{"formula": "KTlMn2Br6", "sg": "C2/c", "xc": "r2SCAN+U+rVV10", "magnetic moment [μB/atom]": 0.0}
{"formula": "La3Pd3Cu", "sg": "C2/m", "xc": "r2SCAN", "mean Bader charge (La) [e]": 1.42, "mean Bader charge (Pd) [e]": -1.26, "mean Bader charge (Cu) [e]": -0.48}
{"formula": "Sr2Au3In", "sg": "Fmmm", "xc": "r2SCAN", "interband ε2 (3 eV)": 4.1, "interband ε2 (5 eV)": 5.7}
{"formula": "C12H8CdN4O2", "sg": "P21/c", "xc": "r2SCAN+rVV10", "shear modulus [GPa]": 10.5, "Young's modulus [GPa]": 26.5, "Poisson ratio": 0.26, "density [g/cm³]": 2.02, "hydrostatic bulk modulus [GPa]": 8.3, "universal anisotropy index": 13}
{"formula": "Sc7Pd2TeSe", "sg": "Imm2", "xc": "r2SCAN", "width of hyperbolic range [eV]": 0.00, "mean interband ε2 from 800 to 2500 nm": 29}
{"formula": "TaNb2Mn8Al", "sg": "P3m1", "xc": "r2SCAN", "nearest neighbours (Mn–Mn) [Å]": 2.40, "nearest neighbours (Mn–Al) [Å]": 2.84, "nearest neighbours (Ta–Nb) [Å]": 2.84, "nearest neighbours (Nb–Mn) [Å]": 2.86}
{"formula": "Na4PaU3S8", "sg": "R-3m", "xc": "r2SCAN", "volume [Å³/atom]": 23}
{"formula": "RbTiF5", "sg": "Imma", "xc": "HSE06", "computed band gap [eV]": 6.2}